According to r²SCAN, a zinc-for-gallium substitution (ZnGa) in Mg3GaSn4 (space group Pmmm) (site fraction 1/4) has a ΔV/V (per-atom volumes) of -0.539 %. According to PET-OMat-S (machine-learned potential), a palladium-for-lithium substitution (PdLi) in CsLi2BiBr6 (space group R-3) (site fraction 1/6) has an energy of substitution of 3.47 eV. At the HSE06 level, the (010) surface of PuOsB4 (space group Cmmm) (14.1 Å film) (remark: not the ground state) shows a total magnetic moment per atom of 0.76 μ_B/atom. At the AM05 level, Ti2TlInSn2 (space group Pm) (remark: doubtful: it includes the strain energy of another functional's geometry) shows an excess enthalpy over a mechanical mixture of Cmcm TiInSn and Cmcm TiTlSn of 38.30 meV per atom.